| compound | system | theory | remark | log10 of the Cu(111)/SiO2 uptake rate ratio at 150 °C | log10 of the Cu(111)/SiO2 uptake rate ratio at 250 °C | log10 of the Cu(111)/SiO2 uptake rate ratio at 350 °C |
|---|---|---|---|---|---|---|
| clean Cu(111) vs. amorphous SiO2 with 4.1 OH/nm² | initial uptake of tetrakis(ethylmethylamido)hafnium after the inhibitor 3-hexyne (100 Pa; a full layer wherever it stays), p_precursor = 10 Pa | transition-state theory on rev-vdW-DF2//r²SCAN+rVV10 (no better than guessing on published processes) | this method missed its lab check on sticking probabilities; first steps on ideal surfaces, not a film's selectivity; one patch of a glass that a learned potential made; the slab has a lower form; this approach missed its lab check on selectivity; uptake on Cu(111) is rough; uptake on SiO2 may be too high | 0.0 | -16.6 | -1.5 |